1. low-temperature orthorhombic NaCN [Pmmn]: GGA-PBEsol atomic volume 15.7 Å^3/atom
2. Co5CuGa4 [P4/mmm], (101) surface, 11.1 Å film: HSE (remark: doubtful) workfunction 4.17 eV
3. Ba4Sb3 [I-43d], neutral Ba vacancy, calculated in a cell of 28 atoms: rMS-RPBEl density of states within about 0.4 eV of the Fermi energy 0.994 states/eV per atom
4. SrCaNI [R-3m], (11-20) surface, film thickness 3.9 Å: r²SCAN calculated lowest direct bandgap 1.550 eV
5. HfTiN2 [P-3m1]: GGA-PBEsol atomic volume 10.4 Å^3/atom
6. Zn5SSe2Te2 [Cm], (010) surface, film thickness 4.1 Å: GGA-PBEsol calculated lowest direct bandgap 2.501 eV
7. Pt2PdAl [P4/mbm], Ga replacing Al, 1 in every 8 substituted: HSE ΔE_sub 0.82 eV
8. MgTiIrAl [F-43m], (110) surface, 4.4 Å film: r²SCAN+SOC (remark: doubtful: the gap is so narrow that the bands may be crossed or inverted) calculated lowest direct bandgap 0.138 eV
9. GaAlN2, (010) film, roughly 8 Å in thickness, outermost Ga sites occupied by B: r²SCAN electron affinity (EA) 3.52 eV
10. ScPdSi [P31m]: GAM density of states within about 0.4 eV of the Fermi energy 0.571 states/eV per atom
11. PdNi7 [R-3m], (11-20) surface, film thickness 6.3 Å: r²SCAN γ_surf 2.22 J/m2
12. YFe2Ga2C [P4/mmm], neutral C vacancy, 24-atom supercell, elemental reference states: r²SCAN (remark: doubtful: the cells may be in different spin or electronic states, so their differences needn't come from the stated change) defect formation enthalpy ΔH_f -0.62 eV
13. Cd2Hg2Se3Te [P3m1]: r²SCAN50 calculated largest E_g near the Fermi energy 2.364 eV, calculated gap between the highest occupied and lowest unoccupied levels 2.364 eV
14. SrLaIr [P3m1]: HSEsol density of states within about 0.4 eV of the Fermi energy 0.394 states/eV per atom
15. Nb2Pt9Au [P4/mmm]: r²SCAN+SOC density of states within about 0.4 eV of the Fermi energy 0.479 states/eV per atom
16. PoHgSe2 [C2/m], sheet, 3 layers thick: revTPSS m_h* (harmonic average over directions) 0.625 m₀
17. TaSiTe [P4/nmm], sheet, 1 layer: PET-OMat-S (machine-learned potential) (remark: doubtful: it includes the strain energy of another functional's geometry) E_f -0.37 eV atom⁻¹
18. KMg4Sb3 [P4/mmm], neutral K vacancy, 32-atom cell: HSE calculated largest E_g near the Fermi energy 1.274 eV, calculated gap between the highest occupied and lowest unoccupied levels 0.000 eV
19. Hf5Fe4Ga [P4/mmm]: r²SCAN (remark: doubtful; without LO-TO splitting) highest phonon wavenumber at q = 0 (without LO–TO splitting) 235 1/cm
20. BaPtPd2 [C2/m], neutral N interstitial, 36-atom cell: GGA-PBEsol density of states within about 0.4 eV of the Fermi energy 0.610 states/eV per atom
21. NaYCoWO6 [P2_1]: LDA maximum atom-resolved spin moment 2.516 μ_B
22. MnZnFe4O8 [F-43m]: HSE maximum atom-resolved spin moment 4.294 μ_B
23. Hf4GaAsN2 [P-6m2], (11-20) surface, 6.6 Å film: r²SCAN mean nearest-neighbour (NN) spacing 2.272 Å, slab thickness between the outermost nuclei 5.817 Å, shortest interatomic distance d_min 2.104 Å
24. MgZr3 [R-3m], (10-10) surface, film thickness 9.1 Å: GGA-PBEsol density of states within about 0.2 eV of the Fermi energy 1.215 states/eV per atom
25. Ca2WO5 [C2], (001) surface, film thickness 16.1 Å: BEEF-vdW (remark: doubtful: it includes the strain energy of another functional's geometry) γ_surf 0.68 J/m2
26. Fe5Ni6Ge [Immm], (001) surface, 5.2 Å film: GGA-PBEsol γ_surf 2.85 J/m2
27. Ca2Ni4ZnP3 [P-4m2], neutral Ca vacancy, 30-atom supercell, elemental reference states: HSE (remark: doubtful: it includes the strain energy of another functional's geometry) defect formation enthalpy ΔH_f 3.45 eV
28. Ti4IrAu [P4/mmm], (110) surface, film thickness 6.4 Å: r²SCAN+SOC workfunction 4.03 eV
29. Pu4As3P [Pm-3m]: PBEsol+SOC density of states within about 0.4 eV of the Fermi energy 2.522 states/eV per atom, maximum atom-resolved spin moment 4.466 μ_B, maximum absolute local orbital moment 2.929 μ_B, mixing enthalpy with respect to Fm-3m PuAs and Fm-3m PuP 13.12 meV atom⁻¹
30. La2Nb2O5S2 [I4/mmm], N replacing O (4-fold site), 10% N doping: GGA-PBEsol density of states within about 0.4 eV of the Fermi energy 0.314 states/eV per atom
31. MnPt2Al [P4/mmm], (110) surface, 8.0 Å film: PBEsol+SOC (remark: not the ground state) workfunction 4.75 eV
32. SnGeSi4 [P-3m1], neutral Si antisite on the Sn site, 36-atom supercell, elemental reference states: PET-OMat-S (machine-learned potential) defect formation enthalpy ΔH_f -0.58 eV